formula, symmetry, system, method, remark, result, measured
GeSiF6, No. 69, -, r2SCAN+rVV10, -, "depth of the monolayer conduction band minimum below the vacuum level 3.48 eV; out-of-plane distance between a layer's outermost nuclei 2.36 Å; center-to-center distance between adjacent layers in the bulk 5.02 Å; d_min (interlayer, atom to atom) 2.77 Å", -
hexagonal BN, -, defect pair of a Mg-on-B substitution and the B vacancy, hybrid DFT (HSE06), Mg_B–v_B(0) can rearrange into a lower defect; Mg_B–v_B(0) has rearranged away from the named sites; Mg_B–v_B(-1) has rearranged away from the named sites; Mg_B–v_B can rearrange into a lower defect, (0/-1) CTL above the VBM 2.03 eV; (0/-1) CTL below the CBM 3.52 eV, -
Ba2ZnSi2O7, C2/c, K on Ba's site, r2SCAN with HSE06 band edges, further charges may be stable, no. of unpaired electrons for defect charge 0 1; no. of unpaired electrons for defect charge -1 0.00, -
Sr2MgPt4Sn3, P-4m2, "(101) surface, ending in half a plane of Sr over PtSn and, on the other side, ending in half a plane of Sr over MgPt", DFT (r2SCAN), -, mean E_surf 0.93 J/m²; mean surface stress (fxx + fyy)/2 (tension positive) 1.3 N/m, -
RbNaZn2P2, P-3m1, "P vacancy, in the growth that favours it most", r2SCAN with HSE06 band edges, further charges may be stable, ΔHf (EF = E_VBM + Eg/2) 2.40 eV, -
zinc-blende InP, -, "migration of the Ga interstitial, singly positive", DFT (r2SCAN), -, barrier to long-range migration in three dimensions 1.09 eV, -
ζ-Nb2O5, -, Cr-on-Nb substitution, r2SCAN with HSE06 band edges, -, 300 K emission peak width (FWHM) for capture of a VBM hole by the -1 charge state 0.61 eV, -
Al7BN8, No. 8, C interstitial, r2SCAN with HSE06 band edges, -, 300 K emission peak width (FWHM) for capture of a VBM hole by the 0 charge state 0.80 eV, -
Cu2ZnSiSe1.5S2.5, Pmn21, random alloy, DFT (r2SCAN), -, cell volume per atom 19.1 Å^3/atom, -
KCuNpS3, No. 63, "(010) facet, K-terminated, with 2 S beneath, from the bulk band edges", DFT (r2SCAN), -, VBM depth below vacuum 3.08 eV, -
zinc-blende GaAs, -, defect pair of antisite As on the Ga sublattice and a Si-on-Ga substitution, hybrid DFT (HSE06), -, (+3/+2) CTL above the VBM 0.16 eV; (+3/+2) CTL below the CBM 1.19 eV; (+2/+1) CTL above the VBM 0.51 eV; (+2/+1) CTL below the CBM 0.84 eV, -
Bi12TiO20, No. 197, "N-on-O substitution, 8c position, (x, y, z) = (0.19, 0.19, 0.19)", r2SCAN with HSE06 band edges, -, (+3/+2) CTL above the VBM 1.23 eV; (+3/+2) CTL below the CBM 2.30 eV, -
Cs2TaCl6, No. 225, "(110) facet, terminated by 2 Cl, with Cs2TaCl2 beneath", r2SCAN+rVV10, -, out-of-plane displacement of outer chlorine atoms (positive away from the slab centre) 0.03 Å, -
omega-Zr, -, "(0001) facet, terminated by a half-occupied layer of Zr, with 2 Zr beneath", DFT (r2SCAN), -, surface energy per unit area 2.00 J/m², "Zr (α (hcp), P63/mmc): mean surface energy = 1.9 J/m²"
GaAl3Sb4, No. 215, "(100) facet, terminated by a half-occupied layer of GaAl, with 2 Sb beneath", r2SCAN+rVV10, -, direction-averaged surface stress (tensile positive) 1.1 N/m, -
CaCu3O4, No. 223, "(111) facet, terminated by a half-occupied layer of Ca, with Cu3O4 beneath", DFT (r2SCAN), -, vacuum work function 4.29 eV, -